First-principles data

crystal	space group	method	colour CIELAB (L*)	colour CIELAB (a*)	colour CIELAB (b*)	colour CIELAB (C*)
Y5AuGa2	I4/mcm	r2SCAN	79	2	18	18
Y2ScSnC	P4/mmm	r2SCAN	72	1	2	2
Th4P3S	R-3m	r2SCAN	57	25	10	26
MgPd2Zn10	Fmmm	r2SCAN	89	1	3	3